Calculated properties

crystal & space group & theory & logarithmic volume derivative of the magnetic moment & inverse volume compressibility [GPa] \\
\hline
tetragonal Mn-Ag-Au compound MnAgAu & I4mm & r2SCAN meta-GGA & 0.28 & 112 \\
hexagonal tantalum iron silicide (Ta$_{2}$Fe$_{3}$Si) & P6$_{3}$/mmc & r2SCAN meta-GGA & 2.13 & 203 \\
Ru2MnSn & Fm-3m & r2SCAN meta-GGA & 0.72 & 204 \\
trigonal barium lanthanum rhodium oxide (Ba$_{3}$LaRh$_{2}$O$_{9}$) & P$\bar{3}$m1 & r2SCAN meta-GGA & 0.07 & 132 \\
orthorhombic Ce-Pt-In compound CePtIn$_{4}$ & Cmcm & r2SCAN meta-GGA & 0.41 & 76.4 \\
monoclinic Cu$_{4}$CoBr$_{6}$F & Cm & r2SCAN+U & -0.07 & 19.5 \\
trigonal Nb-V-Sn compound Nb$_{3}$V$_{4}$Sn$_{2}$ & P$\bar{3}$m1 & r2SCAN meta-GGA & 1.98 & 144 \\
cubic Cr-Mn compound CrMn & Pm$\bar{3}$m & r2SCAN meta-GGA & 0.93 & 83.1 \\
La2Co2SiC & Immm & r2SCAN meta-GGA & 5.72 & 95.4 \\
Cr4InGaN2 & P-6m2 & r2SCAN meta-GGA & 0.92 & 137 \\
Cr3Fe & Pm-3n & r2SCAN meta-GGA & 3.17 & 99.9 \\
Y3CoNi2 & P4/mmm & r2SCAN meta-GGA & 1.30 & 83.8 \\